First-principles data

According to DFT-PBEsol, a free-standing 2D crystal of GeSc2Te4 has a minimum optical phonon frequency ω_min at the Γ point (imaginary modes negative) of 39.54 cm-1.
Measurements on GaN (P63mc) find an electronic permittivity of 5.3 and a refractive index of 2.33 (hexagonal, at 1240 nm, at 1 eV). According to DFT-r2SCAN, alpha-gallium mononitride has a minimum optical phonon frequency ω_min at the Γ point (imaginary modes negative) of 142.4 cm-1, an average ε∞ of 5.424 and a long-wavelength refractive index n∞ averaged over polarisation directions of 2.329.
At the PET-OMAD-S (machine-learned potential) level, ZnYLiP2 in Pmmm, No. 47 shows a minimum optical phonon frequency ω_min at the Γ point (imaginary modes negative) of 73.19 cm-1.
According to DFT-PBEsol, PdMgO2 in R-3m, No. 166 (lattice fixed to that of MgNiO2) has a minimum optical phonon frequency ω_min at the Γ point (imaginary modes negative) of 154.6 cm-1.
According to MACE-MPA-0 (machine-learned potential), inverse Heusler AlCoMn2 has a minimum optical phonon frequency ω_min at the Γ point (imaginary modes negative) of 165.2 cm-1.
According to PET-OMat-S (machine-learned potential), copper dialuminide (CuAl2) in I4/mmm, No. 139 has a minimum optical phonon frequency ω_min at the Γ point (imaginary modes negative) of 150.2 cm-1.
According to DFT-PBEsol, antiperovskite AlSc3C in Pm-3m, No. 221 has a minimum optical phonon frequency ω_min at the Γ point (imaginary modes negative) of 186.2 cm-1.
According to DFT-PBEsol, Sr2SbF in P4/mmm has a minimum optical phonon frequency ω_min at the Γ point (imaginary modes negative) of 50.19 cm-1.
According to DFT-PBEsol, SnSi3 in R-3m has a minimum optical phonon frequency ω_min at the Γ point (imaginary modes negative) of -35.04 cm-1.
According to DFT-PBEsol, Pb2TiSnO6 in Pmm2 has a minimum optical phonon frequency ω_min at the Γ point (imaginary modes negative) of -35.04 cm-1.
At the r2SCAN+D3(BJ) level, a free-standing 2D crystal of stannic sulfide (SnS2) shows a minimum optical phonon frequency ω_min at the Γ point (imaginary modes negative) of 200.1 cm-1.
When unstrained BeO (wurtzite, P63mc) is measured, the electronic permittivity is 3. At the DFT-PBE level, zinc blende beryllium monoxide (ε_biax = +1.6% in the (111) plane, all other strains zero) shows a minimum optical phonon frequency ω_min at the Γ point (imaginary modes negative) of 647.8 cm-1 and an average ε∞ of 3.117.
According to SevenNet-l3i5 (machine-learned potential), ordered Sn0.25Ge0.75Se in Pm, No. 6 has a minimum optical phonon frequency ω_min at the Γ point (imaginary modes negative) of 51.37 cm-1.
At the SevenNet-l3i5+D3(BJ) (machine-learned potential) level, ordered Sc0.8Al0.2N in R-3m, No. 166 shows a minimum optical phonon frequency ω_min at the Γ point (imaginary modes negative) of 120.3 cm-1.
At the DFT-r2SCAN level, hexagonal close-packed yttrium shows a minimum optical phonon frequency ω_min at the Γ point (imaginary modes negative) of 87.13 cm-1.
According to DFT-PBE, delta-titanium(III) nitride (shear strain of +5.4% between the [110] and [001] directions) has a minimum optical phonon frequency ω_min at the Γ point (imaginary modes negative) of 495.2 cm-1.
According to DFT-PBE, ordered Sn1.5Ge0.5Pb in Imm2, No. 44 has a minimum optical phonon frequency ω_min at the Γ point (imaginary modes negative) of 24.53 cm-1.
According to DFT (LDA), CuAu-I ordered InGaAs2 in P-4m2 has a minimum optical phonon frequency ω_min at the Γ point (imaginary modes negative) of 59.26 cm-1.
At the PET-OMat-S (machine-learned potential) level, ordered Sn0.125Si0.875 in Pm, No. 6 ((100) biaxial strain, ε = +0.75%) shows a minimum optical phonon frequency ω_min at the Γ point (imaginary modes negative) of 62.79 cm-1.
At the PET-OMat-S (machine-learned potential) level, hexagonal close-packed elemental rhodium (uniaxial strain ε = +0.8% along [11-20]) shows a minimum optical phonon frequency ω_min at the Γ point (imaginary modes negative) of 134.8 cm-1.
At the PET-OMat-S (machine-learned potential) level, hexagonal tungsten monocarbide in P-6m2, No. 187 ((0001) biaxial strain, ε = -1%) shows a minimum optical phonon frequency ω_min at the Γ point (imaginary modes negative) of 579.4 cm-1.
According to PET-MAD-S 1.6 (machine-learned potential), MoW2VSi8 in P2/m, No. 10 has a minimum optical phonon frequency ω_min at the Γ point (imaginary modes negative) of 133.0 cm-1.
According to DFT-r2SCAN, rutile hafnium(IV) oxide has a minimum optical phonon frequency ω_min at the Γ point (imaginary modes negative) of 96.45 cm-1.
At the PET-MAD-S 1.6 (machine-learned potential) level, PdZnP4 in Pc shows a minimum optical phonon frequency ω_min at the Γ point (imaginary modes negative) of 57.51 cm-1.